Simulation summary

Within r²SCAN, a Ga atom (bonded to 5 O; to 4 O without the defect; 3.16 Å from the defect) at interstitial H (charge -1; as a hydroxyl; nearest metals Ga at 2.2 Å, Ga at 2.4 Å, In at 2.7 Å, In at 3.0 Å and Ga at 3.2 Å) in amorphous In-Ga oxide (In:Ga = 1:5) (remark: not checked against measurements; a learned potential made the glass; metals trap two of the electrons, and in HSE06 such forms are almost never as stable as charge +1; includes a lasting rearrangement of the glass; without the cell's charged background, about 0.2 eV higher per unit of positive charge; with the core hole its sign may differ) is found to have a Ga 1s binding energy shift in the initial-state approximation, relative to the Ga mean in the pristine film of 0.23 eV and an initial-state Ga 1s core-level shift (CLS) from the same atom's binding energy in the pristine structure of -0.48 eV. Within r²SCAN, a Ga atom (bonded to 5 O; to 4 O without the defect; 2.43 Å from the defect) at interstitial H (charge -1; as a hydroxyl; nearest metals Ga at 2.4 Å, Ga at 2.4 Å, Ga at 2.6 Å, Ga at 2.6 Å and Ga at 2.6 Å) in amorphous Ga2O3 (remark: not checked against measurements; a learned potential made the glass; metals trap two of the electrons; includes a lasting rearrangement of the glass; without the cell's charged background, about 0.2 eV higher per unit of positive charge; with the core hole its sign may differ) is found to have a Ga 1s binding energy shift in the initial-state approximation, relative to the Ga mean in the pristine film of 0.17 eV and an initial-state Ga 1s core-level shift (CLS) from the same atom's binding energy in the pristine structure of -0.14 eV. Within r²SCAN, a Ga atom (bonded to 4 O; 2.31 Å from the defect) at interstitial H (charge -1; as a hydroxyl; nearest metals Ga at 2.3 Å, Zn at 2.5 Å, Zn at 3.0 Å, In at 3.2 Å and Zn at 3.4 Å) in amorphous indium gallium zinc oxide with an atomic ratio of In:Ga:Zn = 1:3:2 (remark: not checked against measurements; a learned potential made the glass; metals trap two of the electrons, and in HSE06 such forms are almost never as stable as charge +1; without the cell's charged background, about 0.2 eV higher per unit of positive charge; with the core hole its sign may differ) is found to have a Ga 1s binding energy shift in the initial-state approximation, relative to the Ga mean in the pristine film of 0.47 eV and an initial-state Ga 1s core-level shift (CLS) from the same atom's binding energy in the pristine structure of 0.33 eV. A Ga atom (bonded to 6 O; 2.52 Å from the defect) at interstitial H (charge +1; as a hydroxyl; nearest metals Ga at 2.4 Å, Ga at 2.5 Å, In at 3.0 Å, Ga at 3.2 Å and Ga at 3.3 Å) in amorphous oxide of In and Ga in the atomic ratio 1:2 was studied in r²SCAN (remark: not checked against measurements; a learned potential made the glass; includes a lasting rearrangement of the glass; without the cell's charged background, about 0.2 eV higher per unit of positive charge; with the core hole its sign may differ), where its Ga 1s binding energy shift in the initial-state approximation, relative to the Ga mean in the pristine film equals -0.04 eV and its initial-state Ga 1s core-level shift (CLS) from the same atom's binding energy in the pristine structure equals 0.01 eV. Within r²SCAN, a Ga atom (bonded to 4 O; 3.19 Å from the defect) at interstitial H (charge +1; as a hydroxyl; nearest metals Zn at 2.4 Å, Zn at 2.4 Å, Zn at 2.4 Å, Ga at 2.6 Å and Zn at 2.8 Å) in amorphous oxide of Ga and Zn in the atomic ratio 1:2 (remark: not checked against measurements; a learned potential made the glass; includes a lasting rearrangement of the glass; without the cell's charged background, about 0.2 eV higher per unit of positive charge; with the core hole its sign may differ) is found to have a Ga 1s binding energy shift in the initial-state approximation, relative to the Ga mean in the pristine film of -0.33 eV and an initial-state Ga 1s core-level shift (CLS) from the same atom's binding energy in the pristine structure of -0.06 eV. A Ga atom (bonded to 5 O; 3.89 Å from the defect) at interstitial H (charge -1; as H on metal; nearest metals Ga at 1.6 Å, Zn at 1.9 Å, Ga at 3.0 Å, Ga at 3.2 Å and Ga at 3.2 Å) in amorphous Ga-Zn oxide (Ga:Zn = 5:1) was studied in r²SCAN (remark: not checked against measurements; a learned potential made the glass; usually not the lowest form at this charge; without the cell's charged background, about 0.2 eV higher per unit of positive charge; with the core hole its sign may differ), where its Ga 1s binding energy shift in the initial-state approximation, relative to the Ga mean in the pristine film equals -0.39 eV and its initial-state Ga 1s core-level shift (CLS) from the same atom's binding energy in the pristine structure equals 0.02 eV. Within r²SCAN, a Ga atom (bonded to 5 O; to 4 O without the defect; 2.54 Å from the defect) (the higher in shift of 2 such) at interstitial H (charge -1; as a hydroxyl; nearest metals Ga at 2.4 Å, Zn at 2.4 Å, Ga at 2.5 Å, Ga at 2.5 Å and In at 2.8 Å) in amorphous indium gallium zinc oxide with an atomic ratio of In:Ga:Zn = 1:4:1 (remark: not checked against measurements; a learned potential made the glass; metals trap two of the electrons, and in HSE06 such forms are almost never as stable as charge +1; without the cell's charged background, about 0.2 eV higher per unit of positive charge; with the core hole its sign may differ) is found to have a Ga 1s binding energy shift in the initial-state approximation, relative to the Ga mean in the pristine film of -0.12 eV and an initial-state Ga 1s core-level shift (CLS) from the same atom's binding energy in the pristine structure of 0.03 eV. A Ga atom (neighbours O at 1.82, 1.83, 1.85 and 1.85 Å; nearest metal Zn at 2.99 Å) in amorphous indium gallium zinc oxide with an atomic ratio of In:Ga:Zn = 1:1:2 (defect-free, quenched sample 8) was studied in r²SCAN (remark: not checked against measurements; a learned potential made the glass), where its Ga 1s binding energy shift in the initial-state approximation, relative to the Ga mean in the pristine film equals -0.33 eV. Within r²SCAN, a Ga atom (bonded to 4 O; 2.45 Å from the defect) at an O vacancy holding one H (charge -1; as H on metal; the missing O was bonded to 2 In and 1 Ga; nearest metals In at 1.9 Å, Ga at 1.9 Å, In at 2.4 Å, Zn at 2.6 Å and Zn at 3.3 Å) in amorphous indium gallium zinc oxide with an atomic ratio of In:Ga:Zn = 2:1:3 (remark: not checked against measurements; a learned potential made the glass; it may ionize in a larger cell; metals trap two of the electrons, and in HSE06 such forms are almost never as stable as charge +1; without the cell's charged background, about 0.2 eV higher per unit of positive charge; with the core hole its sign may differ) is found to have a Ga 1s binding energy shift in the initial-state approximation, relative to the Ga mean in the pristine film of 0.02 eV and an initial-state Ga 1s core-level shift (CLS) from the same atom's binding energy in the pristine structure of -0.10 eV. Within r²SCAN, a Ga atom (bonded to 4 O; 3.70 Å from the defect) at interstitial H (charge -1; as H on metal; nearest metals Zn at 1.6 Å, In at 2.3 Å, In at 2.6 Å, Zn at 3.7 Å and Ga at 3.7 Å) in amorphous indium gallium zinc oxide with an atomic ratio of In:Ga:Zn = 3:1:1 (remark: not checked against measurements; a learned potential made the glass; usually not the lowest form at this charge; includes a lasting rearrangement of the glass; without the cell's charged background, about 0.2 eV higher per unit of positive charge; with the core hole its sign may differ) is found to have a Ga 1s binding energy shift in the initial-state approximation, relative to the Ga mean in the pristine film of -0.28 eV and an initial-state Ga 1s core-level shift (CLS) from the same atom's binding energy in the pristine structure of 0.00 eV. Within r²SCAN, a Ga atom (neighbours O at 1.82, 1.84, 1.84 and 1.90 Å; nearest metal Zn at 3.05 Å) in amorphous oxide of Ga and Zn in the atomic ratio 2:1 (defect-free, quenched sample 3) (remark: not checked against measurements; a learned potential made the glass) is found to have a Ga 1s binding energy shift in the initial-state approximation, relative to the Ga mean in the pristine film of 0.03 eV. Within r²SCAN, a Ga atom (bonded to 5 O; 3.60 Å from the defect) at an O vacancy (charge 0; the missing O was bonded to 1 In, 1 Ga and 1 Zn; nearest metals Zn at 2.1 Å, In at 2.3 Å, Ga at 2.5 Å, Ga at 2.6 Å and Zn at 3.2 Å) in amorphous indium gallium zinc oxide with an atomic ratio of In:Ga:Zn = 3:2:1 (remark: not checked against measurements; a learned potential made the glass; with the core hole its sign may differ) is found to have a Ga 1s binding energy shift in the initial-state approximation, relative to the Ga mean in the pristine film of 0.31 eV and an initial-state Ga 1s core-level shift (CLS) from the same atom's binding energy in the pristine structure of 0.05 eV.